| Compound | Symmetry | Case | Functional | Remark | Result |
|---|---|---|---|---|---|
| dissociation of adsorbed SiHCl3 into adsorbed SiHCl2 and adsorbed Cl on Ni-terminated δ-Ni2Si(100), axes ordered b < a < c, at a CO precoverage of 5.7 nm⁻² | - | surface cell area 1.05 nm² | optB88-vdW//rev-vdW-DF2 | the same calculation in rev-vdW-DF2 missed its lab check on clean surfaces' barriers; the saddle has no imaginary mode on a rigid slab; the layer rearranges into a higher form than its reference, and a lower one may exist; the barrier may be too low, as DFT didn't follow the whole path | apparent activation barrier, referenced to the gas-phase reactant -0.21 eV; ΔE_TS relative to the clean surface (gas-phase reference for both) 1.03 eV |
| amorphous GaZnO_x (Ga/Zn = 1/1) | - | Zn atom (bonded to 4 O; 3.61 Å from the defect) at an O vacancy (charge +2; the missing O was bonded to 1 Ga and 2 Zn; nearest metals Zn at 1.9 Å, Ga at 2.4 Å, Zn at 2.4 Å, Ga at 2.7 Å and Zn at 2.8 Å) | LAK on r2SCAN geometries | such values missed their lab check; a learned potential made the glass | ⁶⁷Zn quadrupole coupling C_Q (eQV_zz/h) 15.9 MHz |
| Co_Al at the Σ3 (112)[1-10] STGB in CsCl-type IrAl | - | 0.88 nm² per solute atom | PBEsol | not checked against measurements | segregation energy at the most stable site, relative to a substitutional site in bulk IrAl (negative = favorable segregation) -0.17 eV |
| hexagonal La2O3 with a bare (0001) surface | - | Cl atom (in Cl4Si2; bonded to Si, and to La of the surface; one of 2 alike) of reacted Si2Cl6 (split into Cl4Si2 (on La and O) and 2 × Cl (on La)), at a coverage of 0.83/nm² | HSE06 ΔSCF on r2SCAN+rVV10 geometries | not checked against measurements; other products may be lower; a little less sure, as it converged slowly | ΔBE(Cl 2p3/2) vs. Cl bonded to Si in Si2Cl6(g) -2.19 eV |
| (100)-oriented Si0.5Ge0.5 with a 2×1 surface whose dimer atoms each carry one Cl | - | etch step (*Si)2GeCl2 → the surface without it + GeCl2(g) (GeCl2 leaving; once the site has reacted with 1 HCl), at the Ge that starts bonded to Cl at 2.17, Cl at 2.19, Si at 2.41 and Si at 2.43 Å, whose 2.43 Å bond breaks, whose 2.41 Å bond breaks, 1.22 nm² cell | r2SCAN+rVV10 | not checked against measurements; includes the strain of a crowded layer; one random arrangement of the alloy | ΔE_rxn to the adsorbed (pre-desorption) products 1.56 eV |
| aqueous [La(C2H3O2)(OH)(H2O)7]⁺ ion | - | capped square antiprismatic, singlet, ligand bound by 1 carboxyl O; ligand, in any protonation state: acetate | ωB97M-V/SMD//B3LYP-D4 with no outer waters | - | Wiberg bond index between La and the carboxyl O of the ligand 0.32; La–OH Wiberg bond index 0.37; minimum La–water Wiberg bond order 0.17; highest WBI among the La–H2O bonds 0.24 |
| gas-phase formation of WO(NH2)4 and HCl from WO(NH2)3Cl and NH3 by protonolysis | - | - | r2SCAN-D4//ωB97X-D3(BJ) | the same calculation in ωB97M-V missed its lab check on activation energies; the saddle lies below the separated products | ΔH‡(298 K) relative to separated reactants on the singlet surface 49.6 kJ/mol |
| hexagonal germanium dioxide | - | Hf_{Ge}–V_{O}, charge +1, spin 1/2, about C1 symmetry, nucleus: O with 2 Ge at 1.74 Å, 4.43 Å from the atom with the most spin | HSE06 | this charge is never the stable one | ¹⁷O principal hyperfine coupling constant (smallest in magnitude) -6.65 MHz; ¹⁷O HFC principal value A_ii (second largest in magnitude) -6.73 MHz; ¹⁷O principal hyperfine coupling constant (largest in magnitude) -9.76 MHz; core contribution to the ¹⁷O Fermi contact term 0.63 MHz |
| amorphous Ga-Zn oxide (Ga:Zn = 1:5) | - | O atom (neighbours Ga at 1.78 Å (which has 4 O), Ga at 1.83 Å (4 O), Zn at 2.00 Å (4 O)), defect-free, quenched sample 1, 1 eV broadening, energy scale calibrated to ZnO's measured peak | r2SCAN with half a core hole | not checked against measurements; a learned potential made the glass | O K-edge σ_abs at peak 1 of 3 1.21 Mb; σ_abs at O K-edge peak 2 of 3 0.84 Mb; oxygen K-edge X-ray absorption cross section at peak 3 of 3 0.47 Mb |
| bilayer of MoSiGeN4 (N-Ge-N-Mo-N-Si-N from the bottom) on WSi2N4 in AbBcBbA BaAcAaB stacking | - | stacking listed bottom to top, anions in uppercase, layers strained to a common in-plane lattice constant | r2SCAN+rVV10 | not checked against measurements | calculated energy gap 0.81 eV |
| bare NiSi(010), in the setting Pnma, whose b is the shortest axis | - | recoil ejection of Ni from the surface, 0 K, 1.13 nm² cell, one trajectory: Ni kicked outward along the normal with 7.637 eV, 3 Ni-Ni and 4 Ni-Si bonds to the surface, 0.03 Å below the topmost atom | r2SCAN molecular dynamics | - | ΔE_pot(t = 10.31 fs) 0.69 eV; ΔE_pot(t = 22.11 fs) 1.94 eV; ΔE_pot(t = 35.45 fs) 3.00 eV; ΔE_pot(t = 47.94 fs) 3.71 eV; ΔE_pot(t = 65.15 fs) 4.51 eV; ΔE_pot(t = 86.06 fs) 5.27 eV |
| monoclinic zirconia | - | N_{O}–Ta_{Zr}, charge -1, spin 1/2, on the O site with 4 Zr at a mean 2.21 Å, about C1 symmetry, nucleus: Zr with 6 O at 2.08 to 2.29 Å and 1 N at 2.12 Å, 3.93 Å from the atom with the most spin | HSE06 | hardly checked against measurements for such a metal; the isotropic part is numerically unsure by about 3 MHz; the isotropic part lacks core polarization | ⁹¹Zr principal hyperfine coupling constant of smallest magnitude -1.35 MHz; ⁹¹Zr principal hyperfine coupling constant of intermediate magnitude -3.04 MHz; ⁹¹Zr principal hyperfine coupling constant of largest magnitude -5.53 MHz |
| bare Cu(111) | - | C atom (bonded to 3 H and O) of intact adsorbed OCH3, coverage 1.14 per nm² | r2SCAN+rVV10 | - | r(C-H) 1.09 Å; r(C-O) 1.43 Å; z coordinate relative to the highest non-hydrogen atom of the slab without adsorbate 2.7 Å |
| ordered In0.5Al0.5P | P-4m2 | point defect Pt_{In} | DD-RSH-CAM | - | nearest-neighbor Pt-P distance (charge state +1) 2.34 Å; distance of the Pt atom from the lattice site, charge +1 0.02 Å; nearest-neighbor Pt-P distance (charge state 0) 2.34 Å; distance of the Pt atom from the lattice site, charge 0 0.04 Å; nearest-neighbor Pt-P distance (charge state -1) 2.38 Å; distance of the Pt atom from the lattice site, charge -1 0.01 Å |
| monolayer of MoS2, then modified (S replaced by 2 O: 5.7 per nm²) | - | recoil ejection of Mo from the surface, Mo launched straight out along the surface normal, 3×Mo-S + 3×Mo-O bonds, 3.67 Å under the highest atom, A = 1.40 nm², T = 0 K | RPBE on r2SCAN geometries | not checked against measurements | frozen-geometry removal energy E_rem of neutral Mo 12.28 eV |
| alpha-quartz SiO2 | P3221 | Cd on Si's site, charge +1, spin 3/2, about C1 symmetry, nucleus: O with 1 Si at 1.67 Å and 1 Cd at 2.36 Å, 2.78 Å from the atom with the most spin, mean of 2 alike | HSE06 | a lower, rearranged state exists | ¹⁷O hyperfine coupling (A_xx + A_yy + A_zz)/3 -16.1 MHz; ¹⁷O dipolar hyperfine coupling T (A∥ = a_iso + 2T) -43.8 MHz; ¹⁷O quadrupolar coupling constant C_Q -14.5 MHz; asymmetry of the EFG tensor 0.54; Voronoi spin population of the atom 0.877 electrons; PAW-sphere s spin population of the atom 0.013 electrons |
| Pt(CH3)3Cp adsorbed on Si-terminated PtSi(011) (axes b < a < c) precovered with 17.7 Pt per nm² | - | surface cell area 1.58 nm² | RPBE//rev-vdW-DF2 | the same calculation in rev-vdW-DF2 missed its lab check on clean surfaces; it binds differently on the clean surface | change in adsorption energy relative to the clean surface (positive = weaker binding) -0.20 eV |
| F adatom on Mo(211) | - | - | transition-state theory on PBEsol with r2SCAN+rVV10's prefactor | the same calculation in r2SCAN+rVV10 missed its lab check on barriers | jump rate per path along the easiest diffusion direction at 25 °C 1.6e+06 s⁻¹; jump rate per path along the easiest diffusion direction at 100 °C 3.5e+07 s⁻¹; jump rate per path along the easiest diffusion direction at 250 °C 1.2e+09 s⁻¹; jump rate per path along the easiest diffusion direction at 400 °C 8.1e+09 s⁻¹ |
| titanium monosilicide | Pnma | unsupported 0.91-nm-thick nanosheet with (010) faces, made, 5-atomic-layer film with current flowing along [100] at 300 K | r²SCAN | not checked against measurements; very sensitive to the Fermi level | ballistic conductance normalised to width 1.39 G₀/nm; Sharvin conductance per unit area 0.119 ×10¹⁵ S/m²; Sharvin conductance per unit area relative to the bulk value 0.498; CRTA conductivity divided by the bulk value at identical τ 0.232 |
| ScAl | Pm-3m | point defect Sb_{Al}, chemical potentials bounded by the elemental phases or spontaneous vacancy formation, competing compounds not considered | RPBE on r2SCAN geometries | not checked against measurements | solution energy of Sb under Sc-rich conditions, relative to bulk Sb -0.55 eV; solution energy of Sb under Al-rich conditions, relative to bulk Sb 0.31 eV |
| the reaction Al(C2H5)(dmap)* → Al(dmap)* + C2H5* on Al-terminated Ni2Al3(10-11) | - | dmap: 1-dimethylamino-2-propoxide | r2SCAN+rVV10//rev-vdW-DF2 | the same calculation in rev-vdW-DF2 missed its lab check | activation energy from the adsorbed reactant 0.85 eV |
| corundum (alumina) | - | point defect N_{O}, relaxed off-site N, interstitial–vacancy-like configuration, defect charge +5 | HSE06 (partly with r2SCAN force constants) + T-matrix | not checked against measurements; the defect's scattering is probably a little low; a charged defect's resonance can depend on the cell's size | lowest resonance frequency in phonon scattering from the phase shifts, including broad resonances 4.9 THz |
| solid Y(hmds)(C5Me5)2 | - | molecular solid, P-3, 6 f.u. per primitive cell, assumed isostructural with the lanthanum analogue | rev-vdW-DF2 | - | D_calc 1.259 g/cm³; lattice constant a 17.393 Å; lattice constant c 15.699 Å |
| gaseous MgH(NiPr2) | - | name: (diisopropylamido)hydridomagnesium | ωB97M-V//ωB97X-D3(BJ) | not checked against measurements | vertical ionization potential 7.28 eV; IE_ad 7.01 eV |
| zinc-blende silicon carbide | - | point defect Fe_{Si}, net spin moment: 3 μB for charge +1, 4 μB for charge 0 | DD-r2SCAN + one-dimensional multiphonon theory with HSE06 coupling | from an extrapolated curve; such values missed their lab check badly, and real capture can be far faster | hole trapping cross-section at 300 K, direct multiphonon mechanism, trap charge 0 before capture 3.8e-16 cm² |
| tantalum diboride | P6/mmm | vacancy-mediated Ca diffusion, on the Ta sublattice, in a pair with one Ta vacancy | PBEsol on r2SCAN geometries | not checked against measurements | impurity–vacancy binding energy (positive if attractive) -0.01 eV |
| amorphous In-Zn oxide (In:Zn = 1:5) | - | In atom (with a share of the trapped electrons; neighbours O at 2.18, 2.22 and 2.24 Å; H at 2.45 Å; nearest metal Zn at 2.98 Å; 1.72 Å from the defect) at an O vacancy holding one H (charge -1; as H on metal; the missing O was bonded to 2 In and 1 Zn; nearest metals In at 1.7 Å, Zn at 1.8 Å, In at 2.6 Å, Zn at 2.8 Å and In at 3.0 Å) | r2SCAN ΔSCF | not checked against measurements; a learned potential made the glass; it may ionize in a larger cell; metals trap two of the electrons, and in HSE06 such forms are almost never as stable as charge +1; without the cell's charged background, about 0.2 eV higher per unit of positive charge | In 3d core-level binding energy shift relative to the In average in the defect-free film -0.51 eV |
| interstitial O in amorphous In-Ga-Zn oxide (In:Ga:Zn = 1:4:1) | - | at a site where it rests at charge 0 as a peroxide ion, with O bonded to Ga at 1.94 Å, In at 2.22 Å, and O bonded to Ga at 1.93 Å, Ga at 2.27 Å, Fermi level at the conduction band minimum, against ½O2 | DD-PBE0 | a learned potential made the glass; not checked against measurements, and a related check on crystals missed; a single hole may be bound too weakly; one site in one model; a lower form of another sort isn't counted | defect formation energy E^f[X^q] for q = -1 -0.64 eV |
| (10-10) surface of GaN with one NH2 bonded to each outermost gallium atom and one H to each outermost nitrogen atom | - | etch step *NH + HBr(g) → Br (held as an anion, near the surface but with no covalent bond to it) + *NH-H (HBr splitting its H-Br bond), 0.99 nm² surface cell | r2SCAN+rVV10 | - | newly formed N–H bond distance in the product state 1.03 Å |
| cubic strontium titanate | - | point defect Ba_{Sr} | r2SCAN with HSE06 band edges | a further charge may be stable | only stable charge state 0.00 e |
| amorphous In-Ga-Zn-O (In:Ga:Zn = 1:1:4) | - | Zn atom (with a share of the trapped electrons; neighbours O at 2.03, 2.14, 2.21 and 2.49 Å; nearest metal Zn at 2.58 Å; 1.62 Å from the defect) at an O vacancy (charge 0; the missing O was bonded to 3 Zn; nearest metals Zn at 1.6 Å, Zn at 1.7 Å, Zn at 2.1 Å, Zn at 3.0 Å and Zn at 3.0 Å) | LAK on r2SCAN geometries | such values missed their lab check; a learned potential made the glass | ⁶⁷Zn quadrupole coupling C_Q (eQV_zz/h) 17.0 MHz; asymmetry η_Q of the quadrupole coupling tensor 0.63 |
| magnesium oxide | Fm-3m | point defect Mn_{Mg}, net spin moment: 4 μB for charge +1, 5 μB for charge 0 | r²SCAN | such barriers missed their lab check, and real ones can be far lower | Marcus barrier for electron capture in charge state +1 0.58 eV; Marcus activation energy for hole capture by the defect in charge state 0 0.07 eV |